DFT results

When a nanosheet of Mo3S2Se4 in No. 8 (2 ML) is calculated with r2SCAN+D3(BJ), the energy of cleavage is 0.48 J/m².